{"compound": "hexagonal cadmium sulfide", "system": "under biaxial strain of +1% in the (0001) plane", "method": "MACE-MPA-0 (machine-learned potential)", "strain-induced change in total energy [meV/atom]": 1.417, "average in-plane stress (tensile positive) [GPa]": 0.854}
{"compound": "Cd₂HgTe₃", "space_group": "P3m1, trigonal", "method": "r2SCAN", "single-crystal elastic constant C33 [GPa]": 66.53, "single-crystal elastic constant C44 [GPa]": 12.11, "Voigt-Reuss-Hill Poisson ratio ν_VRH": 0.344, "longitudinal acoustic velocity (polycrystalline average) [km/s]": 3.053, "transverse sound velocity v_t of the polycrystalline aggregate [km/s]": 1.488, "Debye temperature (elastic) [K]": 151.6}
{"compound": "WPI", "space_group": "P6̄m2, hexagonal", "method": "rev-vdW-DF2", "a [Å]": 3.374, "unit-cell parameter c [Å]": 12.38, "mass per unit volume [g/cm³]": 9.292, "average nearest-neighbour interatomic distance [Å]": 2.631}
{"compound": "InGa₂P₃", "space_group": "C222₁, orthorhombic", "method": "MACE-MPA-0 (machine-learned potential)", "heat of formation [eV per atom]": -0.35}
{"compound": "Ta₃Nb₃Ge₂", "space_group": "R32, rhombohedral", "system": "ε_[0001] = +1.5%, uniaxial", "method": "r2SCAN", "DOS within ~0.2 eV of E_F [states/eV per atom]": 1.129}
{"compound": "MoHfCN", "space_group": "I-4m2", "method": "rev-vdW-DF2", "DOS within ~0.2 eV of E_F [states/eV per atom]": 0.491}
{"compound": "LaAuCdCu", "space_group": "F4̄3m, cubic", "system": "pressure: 4 GPa", "method": "PBEsol", "DOS within ~0.2 eV of E_F [states/eV per atom]": 0.853, "average v_F [10⁵ m/s]": 4.652}
{"compound": "SrCo2P2O8", "space_group": "P-1", "method": "PBE+U", "largest atomic spin magnetic moment [μ_B]": 2.730}